Calculated properties

Within PET-MAD-S 1.6 (machine-learned potential), B2 TiZn (+0.8% biaxial strain in the (001) plane) is found to have an E_strain of 0.219 meV per atom and an avg. in-plane stress (+ = tension) of 0.338 GPa.
Li₂AgHF₂ (P3̄m1, No. 164) (+3% biaxial strain in the (0001) plane) was studied in PET-MAD-S 1.6 (machine-learned potential), where its E_strain equals 6.496 meV per atom and its avg. in-plane stress (+ = tension) equals 3.250 GPa.
VW₃CN₃ (P3m1, No. 156) (+1.5% shear strain between [11-20] and [1-100]) was studied in PET-MAD-S 1.6 (machine-learned potential), where its E_strain equals 0.985 meV per atom and its shearing stress (τ) equals 2.371 GPa.
aluminum tantalate (C2/m, No. 12) (+1.5% biaxial strain in the (001) plane) was studied in GGA-PBE, where its E_strain equals 5.776 meV per atom and its avg. in-plane stress (+ = tension) equals 5.259 GPa.
cubic perovskite potassium niobate (+2.25% biaxial strain in the (001) plane) was studied in PET-OMAD-S (machine-learned potential), where its E_strain equals 16.40 meV per atom and its avg. in-plane stress (+ = tension) equals 8.745 GPa.
Within MACE-MPA-0 (machine-learned potential), Mo4GaSe8 (F-43m) (-2.4% biaxial strain in the (110) plane) is found to have an E_strain of 10.60 meV per atom and an avg. in-plane stress (+ = tension) of -3.483 GPa.
Within PET-OMat-S (machine-learned potential), the La-Y-Pt-Ga compound LaYPt₄Ga₄ (P4mm, No. 99) (+2% biaxial strain in the (001) plane) is found to have an E_strain of 2.050 meV per atom and an avg. in-plane stress (+ = tension) of 0.793 GPa.
ordered Ge₀.₅Si₀.₅C (P3m1, No. 156) (+1% biaxial strain in the (0001) plane) was studied in GFN1-xTB (tight binding), where its E_strain equals 3.176 meV per atom and its avg. in-plane stress (+ = tension) equals 4.266 GPa.